| Crystal | Symmetry | System | Functional | Result |
|---|---|---|---|---|
| SnGe7Se5Te3 | Pm | +1.5% biaxial strain in the (001) plane | rev-vdW-DF2 | largest Se–ligand distance in the first coordination shell 2.774 Å; (001) out-of-plane strain -0.647 % |
| Co3Ni4Si4 | P3m1 | - | MACE-MPA-0 (machine-learned potential) | modulus of rigidity (Hill average) 62.22 GPa; VRH Young's modulus 169.0 GPa; elastic constant C11 326.5 GPa; elastic constant C12 212.8 GPa; elastic constant C13 109.5 GPa; elastic constant C33 297.8 GPa |